First-principles data

formula & symmetry & case & functional & remark & result \\
\hline
free-standing defect-free H-phase WSe$_2$ monolayer with one Ta adatom, at 4% biaxial tensile strain & - & - & RPBE on r²SCAN+rVV10 geometries & the same calculation in r2SCAN+rVV10 missed its lab check & binding energy at the most stable site, relative to the free atom (positive = bound) 4.62 eV \\
interstitial H near the interface of orthorhombic Hf0.5Zr0.5O2(100) on amorphous Al2O3 & - & 5.4 Å into the amorphous Al2O3 from interface 2, bonded to 1 O at charge +1, bonded to 2 Al at charge -1, Fermi level at the VBM of orthorhombic Hf0.5Zr0.5O2, against H2 molecules & HISS & one site in one model; its depth differs with its charge; not checked against measurements & E$_f$ (q = -1) 5.52 eV \\
reaction of the SiGe oxide model cluster Ge(OH)F$_2$-OSiH$_3$ with HF and H$_3$O⁺ in water that breaks the Ge–O bond & - & 3 extra explicit H2O, [preassociated etchant] = 1 M, associative mechanism & ωB97M-V/SMD//B3LYP-D4 & this method missed its lab check & relative Gibbs energy of the pre-reactive complex (25 °C, separated reactants as zero) 28.4 kJ/mol; relative Gibbs energy of intermediate 1 (adduct, 25 °C, separated reactants = 0) 3.4 kJ/mol; ΔG$_{TS2}$ (Ge-O bond forming + H transfer, T = 25 °C, relative to the free reactants) 23.8 kJ/mol; G(INT2, adduct) − G(separated reactants) at 25 °C -17.2 kJ/mol; Gibbs energy of the third reaction intermediate (adduct) minus the summed Gibbs energies of the individual reactants at 25 °C -7.6 kJ/mol; free energy of the Ge–O bond-breaking transition state TS4 relative to the isolated reactants at 25 °C 25.5 kJ/mol \\
Si2N2O & Cmc21 & B on Si's site next to P on Si's site, in its lowest form at each charge & DD-r²SCAN & not checked against measurements & algebraically smallest eigenvalue of P$_{ij}$, the elastic dipole tensor, in the 0 charge state (positive if the crystal expands) -12.5 eV; intermediate eigenvalue of the elastic dipole tensor in charge state 0 (positive for lattice expansion) -8.2 eV; largest principal value of the elastic dipole tensor in charge state 0 (positive for lattice expansion) 2.2 eV \\
La$_2$Hf$_2$O$_7$ (amorphous) & - & reaction La-O + HCl → La-Cl + H-O of one molecule with one La-O bond, at one typical 2.55 Å bond of the attacked LaO8 unit, leaving-group O attached to 2 Hf and 2 La, its other bonds at 95°, 99° and 129° to this one & r²SCAN+rVV10 & a learned potential made the glass; other bonds change too; the molecule falls apart with no barrier; the attacked bond doesn't fully break & zero-point energy correction to the reaction energy (relative to the free gas and the empty glass) 0.15 eV \\
amorphous mixed oxide of indium, gallium and zinc in the atomic proportions 1:3:6 & - & O atom (neighbours Zn at 1.92 Å (which has 3 O), Zn at 1.96 Å (4 O), Zn at 2.03 Å (3 O), In at 2.35 Å (5 O); 2.66 Å from the defect) at an O vacancy (charge 0; the missing O was bonded to 1 Ga and 3 Zn; nearest metals Zn at 1.4 Å, Ga at 1.6 Å, Zn at 2.4 Å, Zn at 2.6 Å and Zn at 3.3 Å) & r²SCAN with a full core hole & such values missed their lab check; a learned potential made the glass; includes a lasting rearrangement of the glass & O K-edge onset energy relative to that of the same atom in the defect-free cell -0.29 eV; ΔE$_{centroid}$ (O K-edge XAS, relative to the same atom without the defect) -0.10 eV \\
β-Si$_3$N$_4$(0001) with NH$_2$ and NH coverages of 6.0 and 6.0 nm⁻² & - & etch step (*N)2(*NH)SiH + HF(g) → (*N)2(*NH)SiF + H2(g) (HF replacing H), simulation cell of 1.50 nm² & RPBE//r²SCAN+rVV10 & not checked against measurements & reactant adsorption energy (negative if bound) -0.42 eV \\
4H-SiC & No. 186 & substitutional vanadium on the Si site complexed with the C self-interstitial, 4H polytype, charge +2, Cs symmetry, local vibrational mode: the 3rd highest of 3 found about its light atoms, mostly of atoms other than the defect's C, in a phonon gap & DFT-r2SCAN & its lab check passed, but had no case like this; further local modes may be missing & harmonic isotope shift ν(¹³C) − ν(¹²C) for substitution of the defect C atom -1.0 cm-1 \\
amorphous Al$_2$O$_3$ layer between (110)-oriented molybdenum electrodes with an additional 6.2 oxygen atoms per square nanometre & - & O atom (bonded to 2 Al at 1.72 to 1.88 Å and 1 Y at 2.17 Å; bonded to the added Y; 3.4 Å into the amorphous Al2O3 from the electrode's outer plane) at Y on Al's site (2.4 Å into the amorphous Al2O3 from the electrode's outer plane) in a stack & r²SCAN ΔSCF & atoms' shifts narrowly missed their lab check; one small model of the interface; the stack has a lower, rebuilt form & O 1s core-level shift relative to the same atom in the defect-free structure -0.43 eV \\
zero-bias junction of FE Hf$_{0.5}$Zr$_{0.5}$O$_2$(001) (Pca2_1) with Ti-terminated TiN(111) on both sides & - & 8 cation planes thick, ordered alloy, rock-salt TiN strained to fit the film, abrupt single-domain model, polarization counted from cubic fluorite, with Ta in place of all the outermost cations and 1/2 O added for each outermost cation at its top interface, polarized toward the top interface & r²SCAN+rVV10 & not checked against measurements & out-of-plane polarisation at the film centre normalised to the bulk value 103 % \\
aqueous cleavage of the Si-C bond of SiF$_3$-CH$_2$Cl (a cluster model of a low-k film, as made or after a plasma) by acid hydrolysis with H$_3$O⁺ & - & 3 additional explicit water molecules, 1 M etchant, associative mechanism & PBE0-D3(BJ)/SMD//B3LYP-D4 & this method missed its lab check; probably too high, as the hydronium must stay beside the bond & relative Gibbs energy of the pre-reactive complex (25 °C, separated reactants as zero) 37.3 kJ/mol; relative Gibbs energy of TS1 (Si-O bond forming and H transfer, 25 °C, separated reactants taken as zero) 81.8 kJ/mol; ΔG of the adduct intermediate with respect to the separate reactants at 25 °C 64.9 kJ/mol; Gibbs energy of the second transition state relative to the separated reactants, Si–O forms, Si–C breaks and H transfer, 25 °C 174.0 kJ/mol; Gibbs free energy change from the separated reactants to the product complex at 25 °C -50.9 kJ/mol \\
cleavage of Al(CH$_3$)$_2$Cl* into Al(CH$_3$)$_2$* and Cl* on CoAl(110) with Al/Co termination and 6.6 preadsorbed Cl per nm² & - & in-plane cell area 0.91 nm² & r²SCAN+rVV10//rev-vdW-DF2 & the same calculation in rev-vdW-DF2 missed its lab check on clean surfaces' barriers; the energy of spin polarization is rev-vdW-DF2's; an adsorbed state may be short-lived; the program warned about an electronic state; the layer rearranges into a higher form than its reference, and a lower one may exist; no saddle, and the path may rise further; the slab's lower magnetic state isn't used & barrier along the proposed path, relative to the adsorbed reactant 0.58 eV \\
C & Fd-3m & Pt on C's site, net spin 2 μB at charge 0 and 3 μB at charge -1, in a metastable form at charge 0 & DD-r²SCAN & such values missed their lab check & ΔE$_{rel}$ at q = 0, initial geometry q = -1 0.21 eV; dimensionless Huang–Rhys coupling constant S for the defect relaxing in charge state 0 from its charge -1 geometry 5.7; effective harmonic phonon energy of the q = 0 potential energy curve in the 0/-1 configuration coordinate diagram 38 meV; ΔE$_{rel}$ at q = -1, initial geometry q = 0 0.20 eV; dimensionless Huang–Rhys coupling constant S for the defect relaxing in charge state -1 from its charge 0 geometry 5.5; effective harmonic phonon energy of the q = -1 potential energy curve in the 0/-1 configuration coordinate diagram 36 meV \\
pristine AlN (10$\bar{1}$0) facet & - & surface Al atom (bonded to 4 N; 0.1 Å above the adsorbate-free surface's top heavy atom) beside reacted F2 (split into 2 × F (on Al)), 1.08 nm⁻² coverage & PBEsol ΔSCF on r²SCAN+rVV10 geometries & its lab check passed, but had no case like this; its calibration, in a metal, may not carry over; other products may be lower & Al 2p3/2 core-level binding energy (CLBE, from the surface's pre-adsorption vacuum level, aligned to one measured peak) 78.26 eV \\
[Ru(C$_2$H$_3$O$_2$)$_3$(H$_2$O)$_3$]⁰(aq) & - & octahedral, doublet, ligand bound by 3 carboxyl O; ligand, in any protonation state: acetate & B3LYP-D4/C-PCM with no outer waters & - & harmonic wavenumber of the highest-frequency mode 3759 cm-1 \\
clean (001) face of TiSi$_2$ in the C54 structure & - & surface Ti atom (bonded to H and 8 Si, and to C of the adsorbate; level with the adsorbate-free surface's top heavy atom; one of 2 alike) beside intact adsorbed Ta(NMe2)5, 0.64 nm⁻² coverage & r²SCAN ΔSCF on r²SCAN+rVV10 geometries & its lab check passed, but had no case like this; the thin slab distorts; the surface is metastable, as it has a lower form; at best metastable, as a reacted form is lower & Ti 2p3/2 core-level shift with respect to the substrate line 0.46 eV; initial-state component of the Ti 2p3/2 binding energy shift with respect to the substrate line 0.84 eV; final-state term of ΔE$_B$(Ti 2p3/2) relative to the substrate peak -0.38 eV \\
the aqueous conversion of [Mg(C2O4)(OH)(H2O)3]⁻ (octahedral, singlet, ligand bound by 2 carboxyl O) to [Mg(C2O4)(OH)(H2O)2]⁻ (trigonal bipyramidal, singlet, ligand bound by 2 carboxyl O) & - & balanced by liquid water; ligand, in any protonation state: oxalate & PBE0-D3(BJ)/SMD//B3LYP-D4 with no outer waters & not checked against measurements & standard Gibbs energy difference (products − reactants) at 25 °C -2.0 kJ/mol \\
reaction H$_2$O* + F* → HF* + OH* on the Ir(100) surface & - & - & optB88-vdW//rev-vdW-DF2 & not checked against measurements & Δ$_r$E for separately adsorbed species 0.04 eV \\
CoCl$_2$(10$\bar{1}$4) carrying one additional CoCl$_2$ formula unit & - & reaction Co(NMe3)* + 2 Cl* → CoCl2(NMe3)(g) at the added Co atom (originally bonded to 4 Cl), surface area of 1.49 nm² per cell & RPBE//r²SCAN+rVV10 & not checked against measurements; its electronic state is in doubt & energy change on desorption of the etch product 0.49 eV \\
the gas-phase ligand exchange Co(tmeda)Cl2 + Al(C2H5)3 → Co(tmeda)(C2H5)Cl + Al(C2H5)2Cl & - & tmeda: tetramethylethylenediamine & ωB97X-D3(BJ) & - & r(Co–Cl) of the reacting bond in the first reactant 2.21 Å; Mayer bond order (MBO) of the reactive Co–Cl bond in the first reactant 0.85; Hirshfeld partial charge on the Co atom of the first reactant 0.26 e; Al–C interatomic distance for the bond undergoing reaction in the second reactant 1.96 Å; MBO of the reacting Al–C bond in reactant 2 1.03; Hirshfeld charge on Al in the second reactant 0.57 e \\
polar Pca2₁ HfO$_2$ containing Sr on 6.25% of cation sites together with compensating O-site vacancies on 3.12% of O sites & - & (001) film, 0% biaxial strain, Hf$_{30}$Sr$_2$O$_{62}$ SQS cell, homogeneous polarization switching via the tetragonal phase & DFT-r2SCAN & the same calculation in r2SCAN+rVV10 missed its lab check; the tetragonal structure is distorted; real films switch at far lower fields & forward intrinsic coercive field (maximum-slope estimate from the switching path) 15.1 MV/cm; intrinsic E$_c$ from the steepest slope of the path (backward) 5.5 MV/cm \\
substitutional Fe on the Zr site in freestanding 1T-ZrSe$_2$ monolayer & - & - & r²SCAN+rVV10 + spin-orbit coupling & a shallow level, mostly set by the cell's size; depends on the cell's size; such values missed their lab check & acceptor ionization energy (0/-1) 0.16 eV; acceptor level (0/-1) below E$_c$ 0.53 eV; (0/-1) charge transition level relative to the vacuum level -5.67 eV \\
gas-phase protolysis Rh(acac)(cod) + CH3CH(CH3)OH → Rh(CH3CH(CH3)O)(cod) + Hacac & - & Hacac: acetylacetone (enol), acac: acetylacetonate, cod: 1,5-cyclooctadiene & ωB97X-D3(BJ) & - & ΔS$_{rxn}$ at 298 K and 1 bar 11.7 J/(mol K); zero-point energy correction to the reaction enthalpy -6.2 kJ/mol \\
hydroxylated (0001) slab of wurtzite ZnO (bridging OH: 5.6 nm⁻²) & - & N atom (in C9H17N2Zr; bonded to 2 C and Zr, and to Zn of the surface; one of 2 alike) of the adsorbed product of the step O-H* + ZrCp(NMe2)3 → O-Zr(C5H5)(NMe2)2* + HNMe2, 0.92 nm⁻² coverage & r²SCAN ΔSCF on r²SCAN+rVV10 geometries & not checked against measurements; the slab has an unscreened polarization field; the product may have lower forms & N 1s BE shift relative to the average over 3 N atoms with 2 C and one Zr neighbor in free ZrCp(NMe2)3 molecules -1.84 eV; initial-state part of the N 1s shift (relative to N bonded to 2 C and Zr in gaseous ZrCp(NMe2)3, a mean over 3 such atoms) -0.75 eV; final-state (screening) part of the N 1s shift (relative to N bonded to 2 C and Zr in gaseous ZrCp(NMe2)3, a mean over 3 such atoms) -1.09 eV \\
(100) surface of Si$_{0.5}$Ge$_{0.5}$ in the 2×1 reconstruction with one Cl at each end of every dimer & - & etch step (*Ge)GeCl3 + HCl(g) → *GeH + GeCl4(g) (HCl breaking the last Ge-Ge back bond; once the site has reacted with 2 Cl2), Ge site with initial bond lengths Ge–Cl 2.17, 2.17, 2.18 Å and Ge–Ge 2.57 Å, 2.57 Å bond cleaved, 1.22 nm² cell & rev-vdW-DF2//r²SCAN+rVV10 & r2SCAN+rVV10 missed its lab check on barriers; includes the strain of a crowded layer; may include the relief of strain in an etched pit; one random arrangement of the alloy & reverse barrier from the adsorbed products 1.95 eV \\
amorphous SiO2 with 4.1 OH per nm² & - & etch step (*O)3SiF + HF(g) → (*O)2SiF2 + *OH (HF breaking the Si-O back bond), at a site where one Si atom starts bonded to F at 1.59, O at 1.60, O at 1.63, O at 1.63 Å, 1.45 nm² cell & ωB97M-V//r²SCAN+rVV10 & not checked against measurements; one patch of a glass that a learned potential made; one site of one small amorphous model; the reference surface relaxed to a lower form; the surface is metastable, as it has a lower form & adsorption energy before reaction (negative if bound) -0.62 eV \\
Ge(001)-(2×1):Cl & - & reaction SiH2Cl2(g) + Cl* → H* + SiHCl3(g) (exchange with a surface group; the two bonds swap partners) at a surface Ge atom, A = 2.56 nm² per surface cell & r²SCAN+rVV10 & - & R(H-Ge) in the transition-state geometry, new bond 1.71 Å; R(Si-Cl) in the transition-state geometry, new bond 2.55 Å; d(H–Si) at the TS (bond cleaved) 1.65 Å; d(Ge–Cl) at the TS (bond cleaved) 2.75 Å; lower bound on the imaginary mode frequency at the first-order saddle point 111 cm-1 \\
bond-breaking step MoF$_5$* → MoF$_4$* + F* on silicon-precovered molybdenum (110), 10.7 Si nm⁻² & - & in-plane cell area 1.12 nm² & harmonic transition-state theory on r²SCAN+rVV10//rev-vdW-DF2 & the same calculation in rev-vdW-DF2 missed its lab check on clean surfaces' barriers; a ligand has nearly left the adsorbed molecule; may be too fast, as any rise to the separated fragments isn't counted & 200 °C forward rate constant, log10(k/s⁻¹) 11.6; 300 °C forward rate constant, log10(k/s⁻¹) 11.7; 400 °C forward rate constant, log10(k/s⁻¹) 11.8 \\
RuF5* + Al* → RuF4* + AlF* on Ru(0001) (13.8 Al/nm² precoverage) & - & 1.02 nm² cell & r²SCAN+rVV10//rev-vdW-DF2 & the same calculation in rev-vdW-DF2 missed its lab check on clean surfaces' barriers; an adsorbed state may be short-lived; it may split as it lands; the surface itself rearranges; the barrier may be too high, as the path starts above the reactants' lowest state; further bonds break past the saddle & activation energy relative to the separately adsorbed reactants 2.10 eV \\
bilayer of GaSe-type GaInS2 (S-In-Ga-S from the bottom) on GaSe in AbbA AccA stacking & - & stacking sequence read from the bottom up, capital letters denote anions, lattice-matched by strain & optB86b-vdW & not checked against measurements; sensitive to the choice of valence shells & stacking energy relative to AbbA BaaB 69.82 meV per unit cell; interlayer separation measured between the facing planes of atoms 3.735 Å \\
Ge-substituted AlP (F-43m, 1.56% Ge occupancy on the Al site, 3.8×10²⁰ cm⁻³) & - & periodic charge-neutral doping, pristine r2SCAN lattice constants, SOC not included & TASK on r²SCAN geometries & not checked against measurements; one dopant per cell can't show mixed charge states; dopant states pin the Fermi level, so the carrier count is an estimate & number of free electrons per dopant atom 0.23 \\
gas-phase dissociative electron attachment e⁻ + SbMe2(NHtBu) → SbMe(NHtBu)⁻ + CH3 & - & - & PBE0-D3(BJ)//ωB97X-D3(BJ) & not checked against measurements & thermochemical reaction threshold ΔE(0 K) 1.52 eV \\